Simulation summary

According to PBEsol with a finer k-mesh on r²SCAN+rVV10 geometries, a wurtzite Al$_{0.67}$Sc$_{0.33}$N(0001) capacitor with short-circuited Al(111) electrodes (8 cation planes thick, ordered alloy with zigzag chains of the rarer cation, fcc Al strained to fit the film, abrupt single-domain model, with 1/3 N added for each outermost cation at its top interface) (remark: not checked against measurements; an electrode reconstructed) has a net energy change on reversing the polarization from down to up of 0.02 J/m².